Computed values

r²SCAN on r²SCAN+rVV10 geometries run on amorphous Al2O3 with 7.2 OH per nm², Ru atom (in a molecule with no bond to the surface; bonded to 10 C) of intact adsorbed RuCp2, coverage 0.90 per nm² (remark: one small patch, and a learned potential made the glass; the surface is metastable, as it has a lower form) finished: atoms-in-molecules (AIM) charge on Ru in the ground state = 0.60 e, Bader atomic charge q(Ru) in the core-hole final state, hole charge counted = 0.39 e, increase in the adsorbate's Bader electron population with the core hole (an overestimate of the charge transfer) = 0.06
HSE06 on r²SCAN geometries run on amorphous In-Ga-Zn oxide (In:Ga:Zn = 3:1:1), O atom (bonded to 2 In and 1 Ga; 2.77 Å from the defect) at an O vacancy holding two H (charge 0; as two H on metals; the missing O was bonded to 2 In and 1 Ga; nearest metals In at 1.8 Å, Ga at 2.0 Å, In at 2.9 Å, Zn at 3.1 Å and In at 3.3 Å) (remark: such values missed their lab check; a learned potential made the glass; includes a lasting rearrangement of the glass) finished: ¹⁷O C_Q = 6.24 MHz
DFT (r2SCAN) run on Y at the bcc Mo Σ13 (510)[001] symmetric tilt boundary, solute coverage of one atom per 0.76 nm² (remark: only its sign was checked against measurements) finished: free-surface minus interface segregation energy per solute atom (Rice-Wang, negative = embrittling), with the most stable site on either fracture surface = -1.47 eV, change in ideal work of separation per area, solute in its most stable free-surface site on either side = -0.31 J/m2
DFT (r2SCAN) run on β-gallium oxide (C2/m), point defect K_Ga, Ga site with 6 O ligands, mean bond length 2.00 Å, net spin moment 0 μB when the charge is 0 and 1 μB when it is -1 (remark: one charge is never the lowest (negative U); from an extrapolated curve; such values missed their lab check) finished: Franck–Condon shift dFC in charge state 0, from the geometry of charge state -1 = 1.72 eV, Huang–Rhys factor S for relaxation in charge state 0 from the geometry of charge state -1 = 25, Franck–Condon shift dFC in charge state -1, from the geometry of charge state 0 = 3.88 eV, Huang–Rhys factor S for relaxation in charge state -1 from the geometry of charge state 0 = 130
HSE06 ΔSCF on r²SCAN+rVV10 geometries run on amorphous InGaZnO4 with 6.9 OH groups/nm², surface Ga atom (bonded to 4 O, and to N of the adsorbate; 1.0 Å below the adsorbate-free surface's top heavy atom) beside the adsorbed product of the step O-Hf(NMe2)3* + H2O → O-Hf(NMe2)2(OH)* + HNMe2 (earlier: Hf(NMe2)4 binds at O-H and loses NMe2 as HNMe2), surface coverage 0.86 nm⁻² (remark: its lab check passed, but had no case like this; one small patch, and a learned potential made the glass; the surface is metastable, as it has a lower form; its calibration, in a metal, may not carry over; the product may have lower forms) finished: Ga 2p3/2 binding energy (referenced to the vacuum level of the adsorbate-free surface, calibrated to one measured line) = 1121.97 eV
PBEsol on HSE06 geometries run on hexagonal lanthanum oxide (P-3m1), point defect Co_La, charge 0, spin 2, about Cs symmetry, nucleus: La with 7 O at 2.36 to 2.73 Å, 3.96 Å from the atom with the most spin, mean of 2 alike (remark: hardly checked against measurements for such a metal; the isotropic part lacks core polarization) finished: ¹³⁹La Fermi contact hyperfine coupling = 6.46 MHz, ¹³⁹La dipolar hyperfine term A_dip (A∥ = A_iso + 2A_dip) = 1.28 MHz
PBEsol at r²SCAN's lattice run on 3C-silicon carbide (F-43m), B_Si-H_i associate, 3C polytype, charge 0, C3v symmetry, local vibrational mode: the 2nd highest of 2, in a phonon gap (remark: its lab check passed, but had no case like this) finished: harmonic vibrational frequency = 653 cm⁻¹
DFT (r2SCAN) run on tetragonal TaAl3 (tantalum trialuminide) (I4/mmm), D0₂₂ structure, equibiaxial tensile loading of the (110) plane, plane normal stress-free (remark: past the first instability in r2SCAN) finished: separation of the tantalum–aluminum neighbours most extended by the load when biaxially strained by 14% = 3.090 Å, separation of the tantalum–aluminum neighbours most extended by the load when biaxially strained by 16% = 3.144 Å, separation of the tantalum–aluminum neighbours most extended by the load when biaxially strained by 18% = 3.198 Å, separation of the tantalum–aluminum neighbours most extended by the load when biaxially strained by 20% = 3.252 Å, separation of the tantalum–aluminum neighbours most extended by the load when biaxially strained by 22% = 3.307 Å, separation of the tantalum–aluminum neighbours most extended by the load when biaxially strained by 24% = 3.361 Å
r²SCAN with semicore states run on amorphous In-Ga-O with In:Ga = 1:2, O atom (bonded to 1 In and 2 Ga at 1.82 to 2.12 Å), pristine, quenched model 8 (remark: such values missed their lab check; a learned potential made the glass) finished: ¹⁷O C_Q = 5.01 MHz
harmonic transition-state theory on r²SCAN+rVV10//rev-vdW-DF2 run on reaction Ir(MeCp)(cod)* → Ir(cod)* + (MeCp)* on Ir(211) precovered with 1.1 (MeCp) per nm², 1.82 nm² cell, cod: 1,5-cyclooctadiene (remark: the same calculation in rev-vdW-DF2 missed its lab check on clean surfaces' barriers; an adsorbate's ring lies on the surface, and has nearly left its metal; may be too fast, as any rise to the separated fragments isn't counted) finished: log10 of the forward rate coefficient in s⁻¹ at 200 °C = 12.5, log10 of the forward rate coefficient in s⁻¹ at 300 °C = 12.6, log10 of the forward rate coefficient in s⁻¹ at 400 °C = 12.6
ωB97M-V//ωB97X-D3(BJ) run on gas-phase ion-pair channel Sc(tert-butyl)Cl2 + e⁻ → ScCl2⁻ + tert-butyl cation + e⁻ (remark: not checked against measurements; unsure, as CCSD(T) disagrees) finished: Eth (thermochemical, 0 K) = 7.62 eV
RPBE on r²SCAN geometries run on trigonal Al3Ni2 (P-3m1), In diffusing by the vacancy mechanism, from substitutional In on the Ni sublattice plus an Ni vacancy, the most stable pair having In on an Al site (remark: not checked against measurements; an upper bound; activation energies built on it missed their lab check) finished: barrier to migration parallel to the (001) plane = 2.30 eV, Em (3D), upper bound = 2.66 eV, highest transition-state energy among the impurity hops, referenced to the ground-state impurity–vacancy complex = 1.65 eV